a free-standing (111) film of 5 cation layers cut from polar orthorhombic (Pca21) ZrO2, polar axis c, with 4 H2O taken up on each face and 1 × (H⁺ taken off on the positive face and H⁺ added on the negative face) per 46 Å² cell
functional: one-shot HSE06 on r2SCAN+rVV10 orbitals and geometries
remark: not checked against measurements
E<sub>surf</sub> (mean of both faces, relative to the crystal and free H2O at 0 K): -0.18 J/m^2
ΔE vs. bulk m-phase (P21/c) and free H<sub>2</sub>O at 0 K: 10.8 meV per cation
energy of the uncleaved crystal above the bulk monoclinic phase (space group P21/c): 62.4 meV per cation
energy change per cell on H<sub>2</sub>O uptake, relative to the bare film (negative if favourable): -8.146 eV

isolated slab with 6 metal-atom layers built from bulk P42/nmc HfO<sub>2</sub> in the (101) orientation, 3.6 x 3.6 x 5.2 Å reference cell for hkl, uncovered surfaces
functional: r2SCAN+rVV10
remark: not checked against measurements
E<sub>surf</sub> (mean of both faces): 1.56 J/m^2
energy with respect to the bulk monoclinic (P21/c) phase: 490.1 meV per cation
energy of the uncleaved crystal above the bulk monoclinic phase (space group P21/c): 127.8 meV per cation
abs(E<sub>vac</sub>(top face) − E<sub>vac</sub>(bottom face)): 0.00 eV

slab model of the orthorhombic Pca21 Hf<sub>0.5</sub>Zr<sub>0.5</sub>O<sub>2</sub> (010) surface (free-standing, 6 cation layers), polar axis along c, alternating Hf/Zr layers, 1 extra O per 27 Å² on each face, bound as peroxide
functional: HSE06 on r2SCAN+rVV10 geometries
remark: not checked against measurements
E<sub>surf</sub> (mean of both faces, relative to the crystal and free O2 at 0 K): 1.97 J/m^2
ΔE vs. bulk m-phase (P21/c) and free O<sub>2</sub> at 0 K: 611.8 meV per cation
energy of the uncleaved crystal above the bulk monoclinic phase (space group P21/c): 66.5 meV per cation
surface peroxide formation energy E<sub>f</sub> per extra O atom (bare slab reference, O<sub>2</sub> reservoir, negative if favorable): 0.240 eV
abs(E<sub>vac</sub>(top face) − E<sub>vac</sub>(bottom face)): 0.11 eV
shift in bulk-based ionization potential from the bare-slab value (averaged over both surfaces): 0.01 eV